Compound  Symmetry  System  Functional  Remark  Result
BaZn2Sn2  P4/nmm  r2SCAN structure  LAK + Boltzmann transport with a constant relaxation time  the same calculation in r2SCAN missed its lab check on Hall coefficients for a constant mean free path; may not be converged; so anisotropic that a polycrystal's value can lie far from the mean  ordinary Hall effect (OHE) coefficient in a weak a-axis magnetic field at 295 K (negative for electrons) 3.35 ×10⁻¹⁰ m³/C; low-field ordinary Hall coefficient RH at 295 K for B ∥ c 1.09 ×10⁻¹⁰ m³/C; orientationally averaged weak-field ordinary Hall coefficient at 295 K 2.60 ×10⁻¹⁰ m³/C
orthorhombic MgNi2P  Pnma  r2SCAN-optimized geometry, lattice parameters a > b > c  PBEsol + Boltzmann transport with a constant relaxation time  the same calculation in r2SCAN missed its lab check on Hall coefficients for a constant mean free path; a component's sign depends on the scattering that is assumed; so anisotropic that a polycrystal's value can lie far from the mean  ordinary Hall effect (OHE) coefficient in a weak a-axis magnetic field at 295 K (negative for electrons) -2.61 ×10⁻¹⁰ m³/C; 295 K ordinary Hall coeff. (low field, B along b, − for electrons, + for holes) -0.725 ×10⁻¹⁰ m³/C; low-field ordinary Hall coefficient RH at 295 K for B ∥ c -3.87 ×10⁻¹⁰ m³/C; orientationally averaged weak-field ordinary Hall coefficient at 295 K -2.40 ×10⁻¹⁰ m³/C
gamma-ZrH  -  r2SCAN-relaxed structure  r²SCAN+SOC + Boltzmann transport with a constant relaxation time  the same calculation in r2SCAN missed its lab check on Hall coefficients for a constant mean free path; the mean Hall coefficient's sign depends on the scattering that is assumed; so anisotropic that a polycrystal's value can lie far from the mean  ordinary Hall effect (OHE) coefficient in a weak a-axis magnetic field at 295 K (negative for electrons) -1.10 ×10⁻¹⁰ m³/C; low-field ordinary Hall coefficient RH at 295 K for B ∥ c 0.352 ×10⁻¹⁰ m³/C; orientationally averaged weak-field ordinary Hall coefficient at 295 K -0.613 ×10⁻¹⁰ m³/C
cubic LiPd2Sn  Fm-3m  r2SCAN-relaxed structure  r²SCAN + Boltzmann transport with a constant mean free path  this method missed its lab check; the lattice has imaginary phonons at 295 K in one or more functionals; the bands' parts of the mean Hall coefficient nearly cancel, so unequal scattering could change even its sign  ordinary Hall effect (OHE) coefficient at 295 K (weak field, negative for electrons) 0.056 ×10⁻¹⁰ m³/C